First-principles data

According to r2SCAN+rVV10, the ligand transfer F* + SOCl2 → Cl* + SOFCl, which hands Cl to a top In atom (originally bonded to 3 O and 3 F) on fluorinated (111) facet of bixbyite In$_{2}$O$_{3}$ carrying 3.4 F per square nanometre (1.78 nm² surface cell) has a net Bader charge on the reacting In atom at the saddle point of 1.96 e, a net Bader charge on the reacting F atom at the saddle point of -0.65 e, a net Bader charge on the reacting S atom at the saddle point of 1.98 e and a net Bader charge on the reacting Cl atom at the saddle point of -0.54 e.

At the r2SCAN+rVV10 level, the reaction H2(g) + CH3* → H* + CH4(g) (exchange with a surface group; the molecule's H atom bonds to the surface group's C atom, and the rest of the molecule stays on the surface) at a surface In atom on InN(0001) with co-adsorbed H on surrounding sites (0.75 ML H coverage, H on an adjacent In, 1.30 nm² surface cell) shows a q$_{Bader}$ of the reacting In atom at the TS of 1.52 e and a q$_{Bader}$ of the reacting C atom at the TS of -0.43 e.

At the r2SCAN+rVV10 level, the reaction H2O(g) → OH* + H* (dissociative adsorption; OH goes to the In atom and H to the P atom) at the two atoms of one dimer (bare In and bare P) on clean InP(001)-2×4 with mixed dimers (2.77 nm² cell) shows a q$_{Bader}$ of the reacting In atom at the TS of 0.70 e, a q$_{Bader}$ of the reacting P atom at the TS of -0.77 e, a q$_{Bader}$ of the reacting O atom at the TS of -1.17 e and a q$_{Bader}$ of the reacting H atom at the TS of 0.19 e.